Computed values

| crystal | method | shortest C–Ir bond length between adsorbate and surface [Å] | shortest N–Ir bond length between adsorbate and surface [Å] | intra-adsorbate C–C bond length [Å] | C–N bond length in the adsorbate [Å] |
|---|---|---|---|---|---|
| CCN on the (211) surface of iridium | rev-vdW-DF2 | 2.02 | 2.07 | 1.37 | 1.21 |